First-principles data

Q: What does r2SCAN meta-GGA give for Al2Si2O7 [Fd-3m, No. 227]?
A: The mass density is 4.062 g/cm^3, the mean nearest-neighbour (NN) spacing is 1.798 angstrom, the a is 8.989 angstrom and the avg. NN distance at the Al site (2 neighbors) is 1.946 angstrom.
Experiment gives Al2Si2O7 (metakaolinite) a density of 2.6 g/cm³ (298 K).

Q: What does r2SCAN meta-GGA give for Y2TiN3 [Cmmm]?
A: The mass density is 5.698 g/cm^3, the mean nearest-neighbour (NN) spacing is 2.231 angstrom, the a is 4.725 angstrom, the unit cell dimension b is 14.08 angstrom, the length of lattice vector c is 4.692 angstrom and the avg. NN distance at the Y site (6 neighbors) is 2.368 angstrom.